DFT results

1. Pd<sub>5</sub>Rh<sub>4</sub>Si<sub>4</sub> [I4/m]: r²SCAN permittivity at 633 nm (ε1) -2.5, permittivity at 633 nm (ε2) 19
2. Mo2Ru6B [Fm-3m]: r²SCAN permittivity at 633 nm (ε1) -13, permittivity at 633 nm (ε2) 46
3. BaPd<sub>2</sub>Si [P6<sub>3</sub>/mmc]: r²SCAN permittivity at 633 nm (ε1) -3.1, permittivity at 633 nm (ε2) 8.8
4. Au<sub>10</sub>CaIn [Pmmm]: r²SCAN permittivity at 633 nm (ε1) -9.1, permittivity at 633 nm (ε2) 13
5. BaBrSb [P2<sub>1</sub>/m]: r²SCAN+rVV10 permittivity at 633 nm (ε1) -1.4, permittivity at 633 nm (ε2) 15
6. AgBr<sub>4</sub>Te [Cccm]: r²SCAN+rVV10 permittivity at 633 nm (ε1) -0.18, permittivity at 633 nm (ε2) 2.0
7. Ir<sub>12</sub>Mg<sub>2</sub>Si<sub>7</sub> [P-6]: r²SCAN permittivity at 633 nm (ε1) 2.9, permittivity at 633 nm (ε2) 20
8. Al<sub>7</sub>Sr [Fm-3m]: r²SCAN permittivity at 633 nm (ε1) -35, permittivity at 633 nm (ε2) 34
9. Ba<sub>3</sub>Mg<sub>2</sub>Zn<sub>4</sub> [C2/m]: r²SCAN permittivity at 633 nm (ε1) -9.4, permittivity at 633 nm (ε2) 10
10. Au<sub>2</sub>RhZr [I-4m2]: r²SCAN permittivity at 633 nm (ε1) 15, permittivity at 633 nm (ε2) 24
11. NZnZr<sub>3</sub> [Cmcm]: r²SCAN permittivity at 633 nm (ε1) -0.12, permittivity at 633 nm (ε2) 21
12. AgAl<sub>6</sub>Zn<sub>2</sub> [C2/c]: r²SCAN permittivity at 633 nm (ε1) -48, permittivity at 633 nm (ε2) 25
13. Mg<sub>4</sub>NiZn<sub>3</sub> [P4/mmm]: r²SCAN permittivity at 633 nm (ε1) -25, permittivity at 633 nm (ε2) 18
14. Ag<sub>6</sub>AuPd<sub>2</sub> [P4<sub>2</sub>/mnm]: r²SCAN permittivity at 633 nm (ε1) -7.7, permittivity at 633 nm (ε2) 10
15. AuGe<sub>4</sub>La<sub>2</sub>Ni<sub>3</sub> [P-4m2]: r²SCAN permittivity at 633 nm (ε1) 2.3, permittivity at 633 nm (ε2) 14
16. Ir<sub>5</sub>MoTi<sub>4</sub> [P4/mmm]: r²SCAN permittivity at 633 nm (ε1) 16, permittivity at 633 nm (ε2) 33
17. HfMg<sub>2</sub>Zr<sub>4</sub> [Cmmm]: r²SCAN permittivity at 633 nm (ε1) -8.9, permittivity at 633 nm (ε2) 21
18. Al<sub>2</sub>Hf<sub>4</sub>In<sub>5</sub> [P2/m]: r²SCAN permittivity at 633 nm (ε1) 6.0, permittivity at 633 nm (ε2) 26
19. Nb<sub>2</sub>O<sub>3</sub> [C2/c]: r²SCAN permittivity at 633 nm (ε1) 13, permittivity at 633 nm (ε2) 6.9
20. CrMn<sub>2</sub>Ti [P4/mmm]: r²SCAN permittivity at 633 nm (ε1) 2.3, permittivity at 633 nm (ε2) 14
21. FP<sub>5</sub>Y<sub>6</sub> [C2/m]: r²SCAN permittivity at 633 nm (ε1) 7.6, permittivity at 633 nm (ε2) 3.0
22. Y2Cu2Sn3 [Cmcm]: r²SCAN permittivity at 633 nm (ε1) 3.5, permittivity at 633 nm (ε2) 25
23. PdIn2Sn2 [I41/amd]: r²SCAN permittivity at 633 nm (ε1) -21, permittivity at 633 nm (ε2) 30
24. CuMg<sub>14</sub>Zr [Amm2]: r²SCAN permittivity at 633 nm (ε1) -25, permittivity at 633 nm (ε2) 20
25. AgPtY<sub>2</sub> [P2<sub>1</sub>/m]: r²SCAN permittivity at 633 nm (ε1) -5.0, permittivity at 633 nm (ε2) 9.5
26. MgGa6Al5 [C2/m]: r²SCAN permittivity at 633 nm (ε1) -58, permittivity at 633 nm (ε2) 20
27. N<sub>2</sub>PSTi<sub>4</sub> [P-6m2]: r²SCAN permittivity at 633 nm (ε1) -3.2, permittivity at 633 nm (ε2) 19
28. Cu<sub>3</sub>RhY<sub>2</sub> [Fmmm]: r²SCAN permittivity at 633 nm (ε1) -3.7, permittivity at 633 nm (ε2) 21
29. AgCl<sub>3</sub>Cs [I4/mmm]: r²SCAN+rVV10 permittivity at 633 nm (ε1) -0.61, permittivity at 633 nm (ε2) 1.4
30. Cu<sub>2</sub>Si [Cmcm]: r²SCAN permittivity at 633 nm (ε1) -7.4, permittivity at 633 nm (ε2) 23
31. Mg3Zn3Ga8 [Immm]: r²SCAN permittivity at 633 nm (ε1) -23, permittivity at 633 nm (ε2) 40
32. Au<sub>6</sub>In [R-3]: r²SCAN permittivity at 633 nm (ε1) -13, permittivity at 633 nm (ε2) 5.7